Computed values

With LAK ΔSCF on r2SCAN geometries, we obtain for an O atom (bonded to 3 Hf at 2.04 to 2.13 Å; 2.0 Å from the defect's centre; 3.5 Å into the amorphous HfO2 from the electrode's outer plane) at interstitial H (1.6 Å into the amorphous HfO2 from the electrode's outer plane) in a stack of TiN(001)/amorphous HfO₂/TiN(001) (remark: atoms' shifts narrowly missed their lab check; one small model of the interface; the stack has a lower, rebuilt form; includes a wider rearrangement of the stack; atoms move off their sites) a change in the same atom's O 1s binding energy on introducing the defect of -0.09 eV.
With rev-vdW-DF2, we obtain for the reaction MoI* → Mo* + I* on Si-terminated Mo5Si3(110) (remark: this method missed its lab check) an energy barrier for the surface reaction from the adsorbed initial state of 1.25 eV.
With rev-vdW-DF2//r2SCAN+rVV10, we obtain for the reaction O-WCl5* + H → O-WCl4* + HCl (ligand's removal by a hydrogen atom; following O-H* + WCl6 → O-WCl5* + HCl; the grafted W is bonded to one O of the surface) on OH-terminated α-cristobalite SiO₂(101) with 4.9 OH nm⁻² as single silanols (lateral cell size 1.63 nm²) (remark: not checked against measurements) a ΔE_rxn (separated reactants → separated products) of -1.86 eV.
Calculations on Ca on Y's site next to Hf on Y's site in cubic Y2O3 (Ia-3) (charge +1, spin 1/2, on the Y site with 6 O at a mean 2.28 Å and the Y site with 6 O at a mean 2.28 Å, about C1 symmetry, nucleus: O with 4 Y at 2.25 to 2.33 Å, 2.85 Å from the atom with the most spin) with PBEsol on HSE06 geometries (remark: the sign means little, as η is near 1) yield an eQV_zz/h at the ¹⁷O nucleus of 1.07 MHz.